* LiNbO3-type ZnGeO3, antimony replacing germanium: DFT-HSE06 E(0/+) - E_VBM 3.67 eV, E_CBM - E(0/+) 0.01 eV
* 2H-AlN, pair made of zinc replacing aluminum and zinc replacing aluminum: DFT-r2SCAN E_bind for (Zn_Al-Zn_Al)⁺ from Zn_Al⁰ + Zn_Al⁺ (energy released on pairing) 0.26 eV, E_bind for (Zn_Al-Zn_Al)⁰ from Zn_Al⁰ + Zn_Al⁰ (energy released on pairing) 0.20 eV, E_bind for (Zn_Al-Zn_Al)⁻ from Zn_Al⁻ + Zn_Al⁰ (energy released on pairing) 0.29 eV, E_bind for (Zn_Al-Zn_Al)²⁻ from Zn_Al⁻ + Zn_Al⁻ (energy released on pairing) -0.63 eV